Calculated properties

With LDA, we obtain for silver gallium selenide [P4₂/m] a ΔHf of -0.3 eV/atom. When AgGaSe2 (I-42d) is measured, the formation enthalpy is -239.4 kJ/mol, or -0.6203 eV/atom (298 K, EMF).